DFT results

Crystal, Symmetry, experimental value, Functional, Remark, Energy of formation [eV/atom]
tetragonal TaW5Ti2, I4/mmm, -, r2SCAN+SOC, -, 0.00
La2RhGa, Amm2, -, HSE06, doubtful: it includes the strain energy of another functional's geometry, -0.76
trigonal SrLaAg2Sb2, P-3m1, -, LDA, -, -0.78
HfZrN, Pmn21, -, MACE-MPA-0 (machine-learned potential), -, -1.28
orthorhombic Ca4ZnCd3Si4, Imm2, -, PET-MAD-S 1.6 (machine-learned potential), -, -0.43
tetragonal TiAuIn2, P4/mmm, -, LDA, -, -0.30
Au7Rh, Fm-3m, -, PET-OMat-S (machine-learned potential), -, 0.05
orthorhombic FeCoB, Ima2, -, TM, -, -0.34
cubic KPN2, Fd-3m, -, GAM, -, -0.37
cubic CuPtAgAl, F-43m, -, r2SCAN, -, -0.31
monoclinic RbKSb2S4, C2, -, MACE-MPA-0 (machine-learned potential), -, -0.74
trigonal PdCu2, P-3m1, -, HSE06, -, -0.11
cubic Mn2FeGe, F-43m, -, MACE-MPA-0 (machine-learned potential), -, -0.10
RuTiAl, I4mm, -, PBEsol, -, -0.59
tetragonal BaSrSn, P4/nmm, -, optB88-vdW, doubtful: it includes the strain energy of another functional's geometry, -0.67
monoclinic Sn2TiS5Se, Cm, -, r2SCAN+rVV10, -, -0.84
orthorhombic CaB2C2, Pnnm, -, MACE-MPA-0 (machine-learned potential), -, -0.30
trigonal GaB2As3, P3m1, -, HSE06, doubtful: it includes the strain energy of another functional's geometry, -0.02
RhNiAl2, P4/mmm, -, r2SCAN, -, -0.90
tetragonal NbTiSi, I4/mmm, -, PBEsol, -, -0.68
monoclinic Ca2Cu3Ga, Cm, -, r2SCAN+SOC, doubtful: it includes the strain energy of another functional's geometry, -0.22
tetragonal CoPtSi4, P4/mmm, -, SevenNet-0 (machine-learned potential), -, -0.45
cubic molybdenum dinitride (MoN2), Fd-3m, -, PET-MAD-S 1.6 (machine-learned potential), -, -0.17
orthorhombic BaVN3, Cmcm, -, BLYP, -, -1.15
cubic trigermanium tetranitride (Ge3N4), I-43d, Ge3N4 (phase not stated): formation enthalpy -15.7 kcal/mol (298 K), PET-OMat-S (machine-learned potential), -, -0.05
tetragonal Ba2CoAgC, P4/mmm, -, vdW-DF2, -, -0.21
rhombohedral Ba2AsCl, R-3m, -, rSCAN, -, -1.98
tetragonal ScIr3Al2, P4/mmm, -, vdW-DF-C09, -, -1.00
Sn2PtS6, P-3m1, -, r2SCAN+rVV10, -, -0.56
Pb3SnSe4, P4/mmm, -, LDA, doubtful: it includes the strain energy of another functional's geometry, -0.47
tetragonal AgMg2GaS4, I-42m, -, PBEsol, -, -0.98
tetragonal BaSr2GaO, P4/mmm, -, r2SCAN, -, -1.33